crystal	symmetry	method	remark	magnetic moment [Bohr magnetons per atom]
ZrAg3	I4/mmm	r²SCAN	-	0.00
Ba3ScHfZrO8F	P4mm, #99	HSE	-	0.00
Y2Rh2Si	C2/c, #15	r²SCAN	-	0.00
Ca2GeS4	Pnma, #62	r²SCAN	-	0.00
Sm2TaC2N	P-3m1	r²SCAN	4f moments left out	0.00
Pa2GeO6	Cc, #9	r²SCAN+rVV10	-	0.00
CsMo30Sb12P24	Pm, #6	r²SCAN+rVV10	-	0.00
CsLiCdSe2	I-4m2, #119	r²SCAN+rVV10	-	0.00
Nb3WOs	R-3m, #166	r²SCAN	-	0.00
Cu2GaAlO4	P2/c, #13	HSE	-	0.00
SrY2Te4	P2/m, #10	r²SCAN+rVV10	-	0.00
HfRuIrIn	F-43m, #216	GGA-PBEsol	-	0.00
ZrVReO8	P21, #4	r²SCAN+rVV10	-	0.00
Pd3Cu2S	P4132, #213	r²SCAN	-	0.00
MgHfBi2	P-3m1, #164	r²SCAN	-	0.00
Na2Mo3Te4	P-1, #2	r²SCAN+rVV10	-	0.00
Mg13GeTe7Se7	R3, #146	HSEsol	-	0.00
MgHg2Cd8TcS12	P1, #1	r²SCAN+rVV10	-	0.00
Cs3K(TeO3)2	P321, #150	r²SCANh	-	0.00
NiGe2O6	Pnma	r²SCAN	-	0.00
Tc9Al8Ge10	I4mm, #107	r²SCAN	-	0.00
double perovskite strontium aluminum tantalate	-	HSE	-	0.00
In5Al3Te12	P1, #1	r²SCAN+rVV10	-	0.00
Hf2(BO4)(AsO4)	I-4, #82	r²SCAN	-	0.00